Simulation summary

When SmPdAl (Pnma) is calculated with r²SCAN, the colour CIELAB (L*) is 79, the colour CIELAB (a*) is -1, the colour CIELAB (b*) is 5 and the colour CIELAB (C*) is 5.
When orthorhombic intermetallic Ti2Ga3Al3 (Pmmm, no. 47) is calculated with r²SCAN, the colour CIELAB (L*) is 75, the colour CIELAB (a*) is -4, the colour CIELAB (b*) is -1 and the colour CIELAB (C*) is 4.
We ran r²SCAN on Pd12Sn3As (P4/mmm) and found that its colour CIELAB (L*) is 85, its colour CIELAB (a*) is -1, its colour CIELAB (b*) is 1 and its colour CIELAB (C*) is 2.
When orthorhombic intermetallic Mg2Hf3Zr2 (Cmmm, no. 65) is calculated with r²SCAN, the colour CIELAB (L*) is 83, the colour CIELAB (a*) is 1, the colour CIELAB (b*) is 4 and the colour CIELAB (C*) is 4.
We ran r²SCAN on tetragonal niobium gallium antimonide NbGaSb (P4/nmm, no. 129) and found that its colour CIELAB (L*) is 70, its colour CIELAB (a*) is -1, its colour CIELAB (b*) is -7 and its colour CIELAB (C*) is 7.
We ran r²SCAN on tetragonal tantalum zinc germanide Ta4ZnGe (P4/mcc, no. 124) and found that its colour CIELAB (L*) is 78, its colour CIELAB (a*) is -1, its colour CIELAB (b*) is 2 and its colour CIELAB (C*) is 3.
When Cu2ZrIn (P63/mmc) is calculated with r²SCAN, the colour CIELAB (L*) is 78, the colour CIELAB (a*) is 1, the colour CIELAB (b*) is 6 and the colour CIELAB (C*) is 6.
When orthorhombic europium tin sulfide Eu2SnS4 (Pbam, no. 55) is calculated with r²SCAN+rVV10, the colour CIELAB (L*) is 55, the colour CIELAB (a*) is -2, the colour CIELAB (b*) is -2 and the colour CIELAB (C*) is 3.
When hexagonal intermetallic YPd2 (P6/mmm, no. 191) is calculated with r²SCAN, the colour CIELAB (L*) is 79, the colour CIELAB (a*) is -1, the colour CIELAB (b*) is 0.00 and the colour CIELAB (C*) is 1.
When orthorhombic intermetallic AuIn (Pnma, no. 62) is calculated with r²SCAN, the colour CIELAB (L*) is 91, the colour CIELAB (a*) is 0.00, the colour CIELAB (b*) is 0.00 and the colour CIELAB (C*) is 0.00.
We ran r²SCAN on cubic intermetallic VCr (Pm-3m, no. 221) and found that its colour CIELAB (L*) is 80, its colour CIELAB (a*) is -3, its colour CIELAB (b*) is -2 and its colour CIELAB (C*) is 4.
We ran r²SCAN on hexagonal intermetallic CaMg3Cu2 (P6/mmm, no. 191) and found that its colour CIELAB (L*) is 91, its colour CIELAB (a*) is -1, its colour CIELAB (b*) is 8 and its colour CIELAB (C*) is 8.
We ran r²SCAN on CaCo2Ga (R-3m) and found that its colour CIELAB (L*) is 75, its colour CIELAB (a*) is 1, its colour CIELAB (b*) is 3 and its colour CIELAB (C*) is 3.
When orthorhombic intermetallic RhPd6Zn5 (Cmmm, no. 65) is calculated with r²SCAN, the colour CIELAB (L*) is 82, the colour CIELAB (a*) is 0.00, the colour CIELAB (b*) is 3 and the colour CIELAB (C*) is 3.
We ran r²SCAN on La2CoInSn (P4/mmm) and found that its colour CIELAB (L*) is 77, its colour CIELAB (a*) is -3, its colour CIELAB (b*) is -1 and its colour CIELAB (C*) is 3.
When orthorhombic intermetallic La2PdSn6 (Amm2, no. 38) is calculated with r²SCAN, the colour CIELAB (L*) is 79, the colour CIELAB (a*) is 2, the colour CIELAB (b*) is 3 and the colour CIELAB (C*) is 3.
When orthorhombic tantalum iridium nitride Ta3IrN (Cmcm, no. 63) is calculated with r²SCAN, the colour CIELAB (L*) is 78, the colour CIELAB (a*) is 1, the colour CIELAB (b*) is 3 and the colour CIELAB (C*) is 3.
We ran r²SCAN on Sc3PtO (Cmcm) and found that its colour CIELAB (L*) is 75, its colour CIELAB (a*) is -1, its colour CIELAB (b*) is 19 and its colour CIELAB (C*) is 19.
We ran r²SCAN on orthorhombic intermetallic BaSrPt2Ga4 (Amm2, no. 38) and found that its colour CIELAB (L*) is 78, its colour CIELAB (a*) is 1, its colour CIELAB (b*) is 13 and its colour CIELAB (C*) is 13.
When trigonal rubidium silver cadmium chloride Rb3Ag2CdCl9 (P-3m1, no. 164) is calculated with r²SCAN+rVV10, the colour CIELAB (L*) is 21, the colour CIELAB (a*) is 13, the colour CIELAB (b*) is 14 and the colour CIELAB (C*) is 20.
When tetragonal lanthanum ruthenium boride LaRu4B4 (P42/n, no. 86) is calculated with r²SCAN, the colour CIELAB (L*) is 77, the colour CIELAB (a*) is 1, the colour CIELAB (b*) is 0.00 and the colour CIELAB (C*) is 1.
We ran r²SCAN on cubic intermetallic Y6Mg23Au (Fm-3m, no. 225) and found that its colour CIELAB (L*) is 86, its colour CIELAB (a*) is 0.00, its colour CIELAB (b*) is 0.00 and its colour CIELAB (C*) is 1.
We ran r²SCAN on cubic intermetallic LaAgAu4 (F-43m, no. 216) and found that its colour CIELAB (L*) is 78, its colour CIELAB (a*) is 0.00, its colour CIELAB (b*) is 1 and its colour CIELAB (C*) is 1.
We ran r²SCAN on orthorhombic tantalum niobium germanide TaNbGe (Pnma, no. 62) and found that its colour CIELAB (L*) is 78, its colour CIELAB (a*) is 0.00, its colour CIELAB (b*) is 4 and its colour CIELAB (C*) is 4.
We ran r²SCAN on orthorhombic intermetallic Sr2Pd2Al (Fdd2, no. 43) and found that its colour CIELAB (L*) is 81, its colour CIELAB (a*) is -1, its colour CIELAB (b*) is 14 and its colour CIELAB (C*) is 14.
We ran r²SCAN on monoclinic iridium telluride IrTe2 (C2/m, no. 12) and found that its colour CIELAB (L*) is 75, its colour CIELAB (a*) is -1, its colour CIELAB (b*) is -2 and its colour CIELAB (C*) is 3.
We ran r²SCAN on tetragonal intermetallic V5W2Ir (I4/mmm, no. 139) and found that its colour CIELAB (L*) is 81, its colour CIELAB (a*) is 2, its colour CIELAB (b*) is 4 and its colour CIELAB (C*) is 4.
When tetragonal intermetallic La2YPd2 (P4/mbm, no. 127) is calculated with r²SCAN, the colour CIELAB (L*) is 78, the colour CIELAB (a*) is 0.00, the colour CIELAB (b*) is 3 and the colour CIELAB (C*) is 3.
When Ba2Ga3Al5 (P-4m2) is calculated with r²SCAN, the colour CIELAB (L*) is 83, the colour CIELAB (a*) is -1, the colour CIELAB (b*) is -3 and the colour CIELAB (C*) is 3.
When Y8CSe3S3 (R-3m) is calculated with r²SCAN, the colour CIELAB (L*) is 68, the colour CIELAB (a*) is 15, the colour CIELAB (b*) is 14 and the colour CIELAB (C*) is 21.
When rhombohedral intermetallic ZrAu4Zn3 (R-3m, no. 166) is calculated with r²SCAN, the colour CIELAB (L*) is 79, the colour CIELAB (a*) is 5, the colour CIELAB (b*) is -2 and the colour CIELAB (C*) is 5.
We ran r²SCAN on orthorhombic intermetallic ScPdGa2 (Cmcm, no. 63) and found that its colour CIELAB (L*) is 77, its colour CIELAB (a*) is 0.00, its colour CIELAB (b*) is 2 and its colour CIELAB (C*) is 2.